Calculated properties

Compound; Space group; Case; lab value; Theory; Computed energy band gap [eV]
CsLiTlBi; R3m; -; -; HSE12; 0.8
(100) WRh3 surface; I4/mmm; 3.8 Å thick film; -; hybrid DFT (HSE06); 0.0
(100) γ-TeO2 surface; -; 8.6 Å thick film; bulk TeO2 (α, P41212): optical gap = 3.75 eV; hybrid DFT (HSE06); 3.8
(100) TiMo2Al2 surface; P4/mbm; 10.1 Å thick film; -; hybrid DFT (HSE06); 0.0
ScVB4; -; slab model of the (11-20) surface, ca. 8 Å thick; -; MS1; 0.0
Al2AsBi; I-42d; -; -; hybrid DFT (HSE06); 1.3
(100) TiV2N surface; P4/nmm; 9.0 Å thick film; -; hybrid DFT (HSE06); 0.0
RbKCd2As2; P-3m1; -; -; DFT (PBEsol); 0.0